Q: What does HSE06 hybrid DFT give for a native Cs interstitial in rhombohedral CsTmS2 in R-3m (remark: 4f levels left out)?
A: The transition level above valence band (+1/0) is 2.95 eV and the transition level below conduction band (+1/0) is 0.05 eV.

Q: What does r2SCAN+rVV10 with HSE06 band edges give for the Sr vacancy in trigonal Ra2SrSe3 in P-3m1?
A: The transition level above valence band (-1/-2) is 1.10 eV and the transition level below conduction band (-1/-2) is 1.86 eV.

Task: estimate the r2SCAN+rVV10 with HSE06 band edges result for Al substituting for Be in SiS2-type BeCl2.
Answer: transition level above valence band (+1/0) 4.85 eV, transition level below conduction band (+1/0) 3.00 eV, transition level above valence band (0/-1) 5.67 eV, transition level below conduction band (0/-1) 2.18 eV, transition level above valence band (-1/-2) 6.82 eV and transition level below conduction band (-1/-2) 1.03 eV

Q: What does r2SCAN with HSE06 band edges give for an interstitial H atom in trigonal BaAg2MgV2O8 in P-3?
A: The transition level above valence band (+1/0) is 2.95 eV, the transition level below conduction band (+1/0) is 1.48 eV, the transition level above valence band (0/-1) is 3.84 eV and the transition level below conduction band (0/-1) is 0.59 eV.